First-principles data

a-Si₀.₆₆Mg₀.₂₆La₀.₀₈O₁.₇ / r2SCAN (remark: a learned potential made the glass) / total dielectric constant (electronic + ionic): 6.54